DFT results

1. surface reaction CH3C(CH3)N_ads → CH3C(CH2)N_ads + H_ads on single-crystal Ni(111): rev-vdW-DF2 (remark: not checked against measurements) reaction energy with each species adsorbed separately 0.12 eV